O-deficient site (V_O) with added F close to the a-La$_2$O$_3$/a-SiO$_2$ interface, 0.5 Å into the a-La$_2$O$_3$ from interface 1 by r2SCAN meta-GGA (remark: one site in one model; includes a wider rearrangement of the stack; not checked against measurements) -> F binding energy relative to interstitial F 4.8 Å into a-SiO$_2$, positive if bound, E$_F$ at the CBM of a-La$_2$O$_3$ 1.17 eV